Calculated properties

Formula & System & Theory & Remark & Harmonic frequency [cm⁻¹] \\
\hline
alpha-cristobalite SiO2 (101) surface carrying 4.9 × 10¹⁴ single silanols/cm² & loss peak (mostly the O-H stretch of hydrogen-bonded OH bonded to Si; the lower in wavenumber of 2 such) in the infrared difference spectrum (after less before, reacting groups only, field normal to the surface, 20 cm-1 line width) of the step Hf-O-H* + ZnEt2 → Hf-O-ZnEt* + C2H6 (earlier: HfCl4 binds at O-H and loses Cl as HCl, then H2O replaces the grafted group's Cl with OH, releasing HCl (three times)), 1.6 nm² per periodic cell & r2SCAN+rVV10 & such values missed their lab check in r2SCAN+rVV10; the product may have lower forms & 3331 \\